Calculated properties

amorphous Si3N4 with 4.3 NH2 and 4.3 NH per nm², MoCl5 adsorbed on a full inhibitor layer of 1,2,4-triazole (bound by triazole + NH2* → C2H2N3* + NH3; 3.4 per nm²), less one molecule per cell,, 1.16 nm² cell by rev-vdW-DF2//r2SCAN+rVV10 (remark: not checked against measurements; one patch of a glass that a learned potential made; the slab has a lower form) => molecular adsorption energy (negative if bound) -1.47 eV
bare Mo(110), RuO4 adsorbed, 1.12 nm² cell by RPBE//r2SCAN+rVV10 (remark: not checked against measurements) => molecular adsorption energy (negative if bound) -6.55 eV
amorphous TiO<sub>2</sub> with 4.1×10¹⁴ OH/cm², trimethoxy(propyl)silane adsorbed, 1.46 nm² periodic slab model by optB88-vdW//r2SCAN+rVV10 (remark: not checked against measurements; one patch of a glass that a learned potential made) => molecular adsorption energy (negative if bound) -1.49 eV
clean Ru(0001) surface, HfCl4 adsorbed on a full inhibitor layer of benzaldehyde (bound by benzaldehyde → C7H5O* + ½ H2; 2.5 per nm²), less one molecule per cell,, 1.57 nm² periodic slab model by r2SCAN+rVV10 (remark: not checked against measurements) => molecular adsorption energy (negative if bound) -1.63 eV
amorphous HfO2 with 6.7 OH per nm², dichlorobis(cyclopentadienyl)hafnium adsorbed on a full inhibitor layer of acetic acid (bound by AcOH + OH* → C2H3O2* + H2O; 6.7 per nm²), 1.19 nm² cell by HSE06-D3(BJ)//r2SCAN+rVV10 (remark: not checked against measurements; one patch of a glass that a learned potential made) => molecular adsorption energy (negative if bound) -0.98 eV
amorphous SiO<sub>2</sub> with 4.1×10¹⁴ OH/cm², MoO2Cl2 adsorbed on a full inhibitor layer of butylphosphonic acid (bound by BuPO3H2 + OH* → PC4H10O3* + H2O; 3.4 per nm²), less one molecule per cell,, 1.45 nm² periodic slab model by HSE06-D3(BJ)//r2SCAN+rVV10 (remark: not checked against measurements; one patch of a glass that a learned potential made; the slab has a lower form) => molecular adsorption energy (negative if bound) -1.42 eV
clean W(110) surface, tetrakis(dimethylamido)zirconium adsorbed on a full inhibitor layer of aniline (bound by aniline → C6H6N* + ½ H2; 2.0 per nm²), 1.48 nm² periodic slab model by rev-vdW-DF2//r2SCAN+rVV10 (remark: not checked against measurements; its electronic state is in doubt) => molecular adsorption energy (negative if bound) -0.86 eV
amorphous Al<sub>2</sub>O<sub>3</sub> with 7.2×10¹⁴ OH/cm², Mo(CO)6 adsorbed on a full inhibitor layer of acetic acid (bound by AcOH + OH* → C2H3O2* + H2O; 5.4 per nm²), less one molecule per cell,, 1.11 nm² periodic slab model by HSE06-D3(BJ)//r2SCAN+rVV10 (remark: not checked against measurements; one patch of a glass that a learned potential made; the reference layer relaxed to a lower form; the slab has a lower form) => molecular adsorption energy (negative if bound) -0.74 eV
clean TiN(100), Mo(C6H6)2 adsorbed on a full inhibitor layer of butanethiol (bound by BuSH → C4H9S* + ½ H2; 5.6 per nm²), less one molecule per cell,, 1.78 nm² periodic slab model by optB88-vdW//r2SCAN+rVV10 (remark: not checked against measurements; a structure isn't fully relaxed; the reference layer relaxed to a lower form) => molecular adsorption energy (negative if bound) -0.78 eV
H-terminated Si(100)-(2×1), one H per surface dimer atom, MoCl5 adsorbed on a full inhibitor layer of butylphosphonic acid (bound by BuPO3H2 + H* → PC4H10O3* + H2; 5.1 per nm²), 1.18 nm² periodic slab model by optB88-vdW//r2SCAN+rVV10 (remark: not checked against measurements) => molecular adsorption energy (negative if bound) -0.82 eV
clean Cu(111) surface, methoxo(methyl)bis(methylcyclopentadienyl)hafnium adsorbed on a full inhibitor layer of acetylacetone (enol) (bound by Hacac → C5H7O2* + ½ H2; 2.7 per nm²), less one molecule per cell,, 1.48 nm² periodic slab model by rev-vdW-DF2//r2SCAN+rVV10 (remark: not checked against measurements) => molecular adsorption energy (negative if bound) -0.97 eV
bare Co(0001), Hf(NO3)4 adsorbed, 0.84 nm² cell by rev-vdW-DF2//r2SCAN+rVV10 (remark: this method missed its lab check on desorption; a lower, reacted state exists) => molecular adsorption energy (negative if bound) -2.06 eV
hydroxylated monoclinic ZrO2(-111), with 4.5 bridging OH per nm², MoOF4 adsorbed, 1.33 nm² cell by ωB97M-V//r2SCAN+rVV10 (remark: not checked against measurements; includes a rearrangement of the surface) => molecular adsorption energy (negative if bound) -3.14 eV
amorphous RuO<sub>2</sub> film on Ru(0001) bearing 3.8 OH/nm² (model of the native oxide on Ru), bis(dimethylamino)dimethylsilane adsorbed, 1.57 nm² periodic slab model by optB88-vdW//r2SCAN+rVV10 (remark: not checked against measurements; includes a change of the surface's moments; includes a rearrangement of the surface; its electronic state is in doubt; one patch of a glass that a learned potential made) => molecular adsorption energy (negative if bound) -1.57 eV
wurtzite CoO(0001) with 5.7 bridging OH per nm² (a model of cobalt's native oxide), bis(cyclopentadienyl)dimethylhafnium adsorbed, 1.40 nm² cell by optB88-vdW//r2SCAN+rVV10 (remark: not checked against measurements; this method nearly closes the oxide's gap) => molecular adsorption energy (negative if bound) -0.87 eV